Calculated properties

ZrTi2Ge (Cmcm) / r2SCAN meta-GGA / net magnetization 0.00 μB per atom
cobalt monoboride (Pnma) / r2SCAN meta-GGA / modulus of elasticity in shear 165 GPa / modulus of elasticity in tension 424 GPa